DFT results

eskolaite (chromia), (0001) in-plane biaxial strain of -3% / rigid-ion Morse (force field) / strain-induced change in total energy 23.48 meV per atom / average in-plane stress (tensile positive) -13.13 GPa